First-principles data

According to rev-vdW-DF2, CH2NC* → CHNC* + H* on Ir(111) (remark: this method missed its lab check) has an activation barrier from the adsorbed reactant of 0.89 eV.
According to RPBE//rev-vdW-DF2, CH3CCH* → CH3CC* + H* on Mo(321) has an activation barrier from the adsorbed reactant of 0.91 eV and an energy of the transition state relative to the gas-phase reactant of -1.92 eV.
According to optB88-vdW//rev-vdW-DF2, the reaction SiCl3I* → SiCl2I* + Cl* on Si-terminated Mo3Si(110) (remark: the same calculation in rev-vdW-DF2 missed its lab check; an adsorbed state has a lower form, perhaps behind a barrier; DFT didn't follow the whole path) has an activation barrier from the adsorbed reactant of 0.12 eV.
According to rev-vdW-DF2, the reaction cymene* → cyclo[C(C(CH3)2)CHCHC(CH3)CHCH]* + H* on Ru(10-11) (cymene: p-cymene) (remark: this method missed its lab check) has an activation barrier from the adsorbed reactant of 0.11 eV and an energy of the transition state relative to the gas-phase reactant of -2.87 eV.
At the r2SCAN+rVV10//rev-vdW-DF2 level, the reaction SiHCl* → SiCl* + H* on Rh(111) (remark: the same calculation in rev-vdW-DF2 missed its lab check; the saddle is mainly another motion than the bond's breaking; the slab's lower magnetic state isn't used) shows an activation barrier from the adsorbed reactant of 0.24 eV.
At the optB88-vdW//rev-vdW-DF2 level, loss of one H atom from adsorbed CH3C(CH2)N to the surface, forming CH2C(CH2)N* and H*, on Al-terminated CuAl2(001) (θ phase) (remark: the same calculation in rev-vdW-DF2 missed its lab check; the surface itself rearranges) shows an activation barrier from the adsorbed reactant of 1.01 eV.
According to rev-vdW-DF2, Al(CH3)2Cl* dissociation to Al(CH3)2* + Cl* on the NiAl(110) surface exposing both Al and Ni (remark: this method missed its lab check; the saddle has no imaginary mode on a rigid slab) has an activation barrier from the adsorbed reactant of 0.21 eV and an energy of the transition state relative to the gas-phase reactant of -0.95 eV.
According to RPBE//rev-vdW-DF2, SiH2N(C(CH3)(NCH(CH3)2))(CH(CH3)2)* dissociation to SiH2* + iPr-MeAMD* over the nickel-terminated (100) facet of δ-Ni2Si (lattice constants b < a < c) (iPr-amd: N,N'-diisopropylacetamidinate) has an activation barrier from the adsorbed reactant of 0.51 eV.
According to r2SCAN+rVV10//rev-vdW-DF2, cleavage of hydrogen from surface-bound Nb(CH3)3Cl2, with Nb(CH2)(CH3)2Cl2 and H both staying adsorbed, on NbSi2(10-12) terminated by silicon (remark: the same calculation in rev-vdW-DF2 missed its lab check; the barrier may be too low, as DFT didn't follow the whole path) has an activation barrier from the adsorbed reactant of 0.53 eV and an energy of the transition state relative to the gas-phase reactant of -1.15 eV.
At the RPBE//rev-vdW-DF2 level, the reaction SiBr* → Br* + Si* on Si-terminated tetragonal MoSi2(112) (remark: the surface itself rearranges) shows an activation barrier from the adsorbed reactant of 0.25 eV.
At the RPBE//rev-vdW-DF2 level, the reaction CH3CCCCH3* → CH3CCCCH2* + H* on Co/Si-terminated CoSi2(110) shows an activation barrier from the adsorbed reactant of 0.95 eV.
At the rev-vdW-DF2 level, the reaction CCHCHCC* → CHCC* + CHC* on Al/Co-terminated CoAl(110) (remark: this method missed its lab check) shows an activation barrier from the adsorbed reactant of 1.66 eV.
At the rev-vdW-DF2 level, ligand loss from adsorbed Al(N(CH3)2) yielding one Al adatom and adsorbed N(CH3)2 on Al-terminated Al3Ti(110) (remark: this method missed its lab check) shows an activation barrier from the adsorbed reactant of 0.66 eV.
According to RPBE//rev-vdW-DF2, PtI* → Pt* + I* on the Si-terminated PtSi(011) surface (b < a < c setting) has an activation barrier from the adsorbed reactant of 0.61 eV.
At the RPBE//rev-vdW-DF2 level, the reaction Ti(C6H6)2* → Ti(C6H6)* + C6H6* on Si-terminated C54-TiSi2(111) precovered with 17.6 Si per nm² (1.82 nm² cell) (remark: the layer is metastable; DFT didn't follow the whole path; the reactant is unbound in this method, so this means little) shows an activation barrier from the adsorbed reactant of 0.65 eV.
According to RPBE//rev-vdW-DF2, the dissociation of Al(CH3CH(CH2)CH3)3F* into Al(CH3CH(CH2)CH3)2F* and CH3CH(CH2)CH3* on Al-terminated Al3Ta(110) (remark: the barrier may be too low, as DFT didn't follow the whole path) has an activation barrier from the adsorbed reactant of 0.57 eV.
At the RPBE//rev-vdW-DF2 level, SiCl3CH3* dissociation to CH3* + SiCl3* on NiSi2(111)-Si (remark: the reactant is unbound in this method, so this means little) shows an activation barrier from the adsorbed reactant of 1.64 eV.
At the rev-vdW-DF2 level, the reaction SiI2N(CH3)2* → SiIN(CH3)2* + I* on Si-terminated TaSi2(10-12) (remark: this method missed its lab check) shows an activation barrier from the adsorbed reactant of 0.29 eV.
At the RPBE//rev-vdW-DF2 level, the formation of MoO2(NH)* and Br* from MoO2(NH)Br* on the Mo/N-terminated β-Mo2N(001) slab (remark: the program warned about an electronic state) shows an activation barrier from the adsorbed reactant of 0.08 eV.
At the RPBE//rev-vdW-DF2 level, the dissociation of adsorbed SiHF2 into adsorbed SiF2 and H on Ni/Si-terminated NiSi(010) (b < a < c setting) shows an activation barrier from the adsorbed reactant of 0.30 eV.
At the rev-vdW-DF2 level, SiH(CH3)2* → Si(CH3)2* + H* on Ni(111) (remark: this method missed its lab check) shows an activation barrier from the adsorbed reactant of 0.01 eV.
At the optB88-vdW//rev-vdW-DF2 level, CH3CH2CHC* dissociation to CH3CHCHC* + H* on the IrAl(110) surface exposing both Al and Ir (remark: the same calculation in rev-vdW-DF2 missed its lab check) shows an activation barrier from the adsorbed reactant of 0.72 eV.
At the optB88-vdW//rev-vdW-DF2 level, SiCl(CH3)2* dissociation into SiClCH3* and CH3* on W(110) (remark: the same calculation in rev-vdW-DF2 missed its lab check; further bonds break past the saddle) shows an activation barrier from the adsorbed reactant of 0.57 eV.